Calculated properties

Within LAK on r2SCAN geometries, an In atom (bonded to 5 O; 3.66 Å from the defect) at an O vacancy (charge 0; the missing O was bonded to 1 In and 2 Ga; nearest metals Ga at 1.4 Å, Ga at 1.5 Å, In at 2.3 Å, In at 3.3 Å and In at 3.7 Å) in InGaZnO₄ quenched into the amorphous state at 270 K ps⁻¹ (remark: such values missed their lab check, which had only other elements; a learned potential made the glass; includes a lasting rearrangement of the glass) is found to have a quadrupole coupling C_Q of ¹¹⁵In of 225 MHz. Within r²SCAN, Al-site P at the [001] symmetric tilt Σ5 (210) boundary in the L1₂ intermetallic Al₃Sc (most favorable segregation site, 1 solute per 1.12 nm²) is found to have a shortest P-Al distance from the solute of 2.51 Å, a shortest P-Sc distance from the solute of 2.77 Å and a Voronoi volume of the P solute of 16.1 Å³. One Xe atom in amorphous Si₄₀C₄₄H₆₀ (SiC:H, [H] = 42 at.%) (one amorphous cell, at the diffusion path's bottleneck, nearest atom 1.45 Å from its center in the gas-free matrix, minimum penetrant–matrix distance Xe–H 2.53 Å) was studied in rev-vdW-DF2 on r2SCAN+rVV10 geometries (remark: not checked against measurements; the glass is a bond-switching model), where its barrier to permeation (highest point of the easiest path through the glass, relative to the free gas) equals 2.15 eV and its barrier to diffusion (highest point of the easiest path through the glass, relative to the lowest site) equals 2.02 eV. Vacancy-mediated migration of Ga in nickel monoaluminide [No. 221] (substitutional on the Ni site, paired with V_Ni) was studied in optB86b-vdW on r2SCAN geometries (remark: not checked against measurements), where its solute-vacancy binding energy (positive if they attract) equals 0.09 eV. A Gaᵢ center in θ-alumina (at the energy minimum of the migration path) was studied in HSE (remark: a rival form or path lies close; not checked against measurements), where its lowest principal value of the elastic dipole (positive if it expands the crystal) (charge +1, Fermi level at the valence band top) equals 14.4 eV, its middle principal value of the elastic dipole (positive if it expands the crystal) (charge +1, Fermi level at the valence band top) equals 25.4 eV and its highest principal value of the elastic dipole (positive if it expands the crystal) (charge +1, Fermi level at the valence band top) equals 40.9 eV. CH3CH2C adsorbed on Ni/Si-terminated NiSi(010) (axes b < a < c) was studied in rev-vdW-DF2 (remark: this method missed its lab check), where its formation energy (against CH4(g) and H2(g)) equals 1.97 eV. cyclo-[CH(SiI₂)CHCHCHCH] on Si-terminated Mo₃Si(110) was studied in rev-vdW-DF2 (remark: this method missed its lab check), where its formation energy (against HI(g), SiH4(g), CH4(g) and H2(g)) equals 1.86 eV. Within rev-vdW-DF2//r2SCAN+rVV10, GaN(0001) with 75% of the surface Ga atoms terminated by OH and 25% by H₂O, after adsorption of 1.0 HCl/nm² (in-plane supercell area: 1.05 nm2) (remark: the polar slab has an unscreened field; the starting surface has a lower form) is found to have a shift of the vacuum level from the unmodified surface (against the potential deep in the slab) of 0.38 eV. C on Si's site next to interstitial Cl in diamond cubic Si [Fd-3m] (charge -1, Cs but nearly C3v symmetry, local vibrational mode: the 3rd highest of 3, mainly a stretch of Si-Cl) was studied in PBEsol at r2SCAN's lattice, where its harmonic wavenumber (64-site cell, one k-point) equals 520 cm-1. CHCN(ads) → CH(ads) + CN(ads) on Co(0001) was studied in harmonic transition-state theory on RPBE//rev-vdW-DF2, where its log10 of the forward rate constant in s⁻¹ (200 °C) equals 5.5, its log10 of the forward rate constant in s⁻¹ (300 °C) equals 6.7, its log10 of the forward rate constant in s⁻¹ (400 °C) equals 7.6 and its log10 of the backward rate constant in s⁻¹ (300 °C, per site at unit coverages) equals 4.1. the third intermediate in the aqueous cleavage of the Hf-O bond of Hf(OH)3-OHf(OH)3 (a cluster model of HfO2) by HF2⁻ (no further explicit waters, etchant at 1 mol/L, a path on which the metal first binds the new group; at this point: with the bond whole and a new group other than water on the metal) was studied in B3LYP-D4/C-PCM (remark: a structure keeps a stray imaginary mode), where its Hf-O distance (bond to the leaving group) equals 2.164 Å. Within r²SCAN, an O atom (bonded to 2 In, 1 Ga and 1 Zn; 3.06 Å from the defect) at interstitial H (charge -1; as H on metal; nearest metals Zn at 1.5 Å, Ga at 2.1 Å, In at 2.6 Å, In at 3.2 Å and Ga at 3.5 Å) in amorphous In-Ga-Zn-O (In:Ga:Zn = 2:1:1) (remark: such values missed their lab check; a learned potential made the glass; usually not the lowest form at this charge) is found to have a quadrupole coupling C_Q of ¹⁷O of -2.41 MHz and a field-gradient asymmetry η of 0.40. Within TASK, nitrogen vacancy near the Si₄O₅N₂/Si(001) interface (d = 2.1 Å from interface 1 into a-Si₄O₅N₂, local coordination 3 × Si) (remark: one site in one model; the defect moves or rebonds away from this site; includes a wider rearrangement of the stack; not converged with the cell's size; the same calculation in HSE06 missed its lab check) is found to have a transition level above valence band of Si (0/-1) of 0.71 eV. Pd migration by the vacancy mechanism in CuAl2 [I4/mcm] (on Al's site, paired with a vacancy of Al) was studied in PBEsol on r2SCAN geometries (remark: not checked against measurements), where its solute-vacancy binding energy (positive if they attract) equals 0.15 eV. Within PBEsol (partly with r2SCAN force constants) + T-matrix and Boltzmann transport, a C_In center in zinc-blende indium arsenide (defect charge +1, concentration 1e20 cm⁻³, carrier-phonon scattering not included) (remark: the same calculation in r2SCAN missed its lab check on dopants that give free carriers; the defect's scattering is probably a little low; from a small supercell, whose images affect the defect strongly; the host's gap nearly or wholly closes in this functional) is found to have a reduction of the lattice thermal conductivity at 300 K of 38 % and an added thermal resistivity at 300 K of 29 m K/kW. An O atom (bonded to 2 Ga and 1 Zn; 3.75 Å from the defect) at an O vacancy (charge 0; the missing O was bonded to 1 Ga and 2 Zn; nearest metals Ga at 1.5 Å, Zn at 1.6 Å, Zn at 2.0 Å, Ga at 3.1 Å and Zn at 3.6 Å) in amorphous GaZnO_x (Ga/Zn = 1/2) was studied in r²SCAN (remark: such values missed their lab check; a learned potential made the glass), where its quadrupole coupling C_Q of ¹⁷O equals 5.47 MHz and its field-gradient asymmetry η equals 0.28. Within r2SCAN+rVV10, the reaction SiCl4(g) → SiCl3* + Cl* (dissociative adsorption) at two neighbouring atoms of a step's edge (bare Si and bare Si) on otherwise H-covered 4H-SiC(000-1) with bilayer steps (2.62 nm² cell) (remark: its electronic state is in doubt) is found to have a Bader charge of the reacting Cl atom at the transition state of -0.78 e. Within HSE, a Si atom (bonded to 3 O at 1.61 to 1.63 Å and 1 Si at 2.35 Å; 0.5 Å into the Si from the interface) in a stack of SiO2 on Si(001) under 1.5% biaxial tension (remark: one small model of the interface) is found to have an intrinsic-atomic-orbital (IAO) charge of Si (ground state) of 1.45 e. MoH(CO)⁺ formation via neutral loss of CO from MoH(CO)₂⁺ in the gas phase was studied in ωB97M-V//ωB97X-D3(BJ) (remark: not checked against measurements; a ground state's spin is unsure), where its dissociation energy at 0 K equals 1.22 eV. Within rev-vdW-DF2, the formation of AlI* and acac* from Al(acac)I* on the Al/Rh-terminated (110) face of RhAl (acac: acetylacetonate) (remark: this method puts whole depositions too far uphill; a pose with a barely broken bond is lower) is found to have a reaction energy (each species adsorbed separately) of 1.09 eV. Within HSE, Co on Mo's site in 2H-MoS2 [P63/mmc] (with the pure elements as reservoirs) (remark: a hybrid suits this metal reservoir poorly; not checked against measurements) is found to have a formation energy with Fermi level in mid gap of 4.00 eV, a most stable charge with Fermi level in mid gap of -1 e, a formation energy with Fermi level at valence band top (charge 0) of 4.34 eV, a formation energy with Fermi level at valence band top (charge -1) of 4.73 eV and a formation energy with Fermi level at valence band top (charge -2) of 5.72 eV. the reaction PbI₄(g) + e⁻ → PbI₃⁺(g, rearranged) + I⁻(g) + e⁻ was studied in B2GP-PLYP-D3(BJ)//ωB97X-D3(BJ) (remark: not checked against measurements), where its thermochemical threshold energy at 0 K equals 6.39 eV. An In atom (bonded to 5 O; 3.92 Å from the defect) at interstitial H (charge -1; as H on metal; nearest metals In at 1.9 Å, In at 2.1 Å, In at 2.9 Å, In at 3.2 Å and In at 3.7 Å) in amorphous In-Ga-Zn oxide (In:Ga:Zn = 3:1:1) was studied in HSE06 on r2SCAN geometries (remark: such values missed their lab check, which had only other elements; a learned potential made the glass; usually not the lowest form at this charge; includes a lasting rearrangement of the glass), where its quadrupole coupling C_Q of ¹¹⁵In equals -178 MHz. CH₂NH₂(ads) → CH₂NH(ads) + H(ads) on TiSi(210) (Si termination, b < c < a setting) was studied in harmonic transition-state theory on optB88-vdW//rev-vdW-DF2 (remark: the same calculation in rev-vdW-DF2 missed its lab check on barriers), where its log10 of the forward rate constant in s⁻¹ (200 °C) equals 3.0, its log10 of the forward rate constant in s⁻¹ (300 °C) equals 4.8, its log10 of the forward rate constant in s⁻¹ (400 °C) equals 6.1 and its log10 of the backward rate constant in s⁻¹ (300 °C, per site at unit coverages) equals 4.0.